Task: estimate the HSE06 result for the Au(Al) defect in aluminum nitride (charge 0, spin 1, about C1 symmetry, nucleus: Au with 4 N at 2.11 to 2.18 Å, part of the defect and with the most spin) (remark: transition-metal guests' couplings missed their lab check; the orbital term is left out, and may be large).
Answer: ¹⁹⁷Au Fermi contact term a_iso -104 MHz and ¹⁹⁷Au hyperfine anisotropy parameter (A∥ − a_iso)/2 -6.04 MHz